First-principles data

Within DFT-r2SCAN, amorphous indium hafnium oxide (In:Hf = 5:1 in atomic ratio) with interstitial hydrogen (in charge state +1, bonded as H–O(In)2 with O–In distances 2.09, 2.24 Å, next O 1.92 Å from H) (remark: a learned potential made the glass; this method's wavenumbers just missed their lab check) is found to have a harmonic O-H stretch wavenumber of 3491 cm-1, a O-H bond length of 0.976 Å and a Bader charge of H of 0.58 e. Within DFT-r2SCAN, H_i in a-In-Al-Zn-O (In:Al:Zn = 3:1:2) (charge +1, hydroxyl O bonded to Zn at 2.04 Å and In at 2.22 and 2.34 Å, next O at 1.73 Å from H) (remark: a learned potential made the glass; this method's wavenumbers just missed their lab check) is found to have a harmonic O-H stretch wavenumber of 3148 cm-1, a O-H bond length of 0.995 Å and a Bader charge of H of 0.60 e. Within DFT-r2SCAN, amorphous indium tin oxide (In:Sn = 5:1 in atomic ratio) with interstitial hydrogen (in charge state +1, bonded as H–O(In)3 with O–In distances 2.24, 2.28, 2.40 Å, next O 1.87 Å from H) (remark: a learned potential made the glass; this method's wavenumbers just missed their lab check) is found to have a harmonic O-H stretch wavenumber of 3349 cm-1, a O-H bond length of 0.984 Å and a Bader charge of H of 0.59 e.